Computed values

At the r2SCAN+rVV10 level, the band of the symmetric Si-C stretch of CH3 bonded to Si (mixed with the motion of the slab's own bonds; symmetric Si-O stretch of O bonded to two Si; one mode per cell) at the reacting site after the step O-H* + SiMe3(OEt) → O-SiMe2(OEt)* + CH4 on (101)-oriented alpha-cristobalite SiO2 with 4.9 Q3 Si-OH surface sites per nm² (simulation cell of 1.6 nm²) (remark: the product may have lower forms; less sure, as it couples to atoms that were held) shows a share of the named motion in the band of 48 %.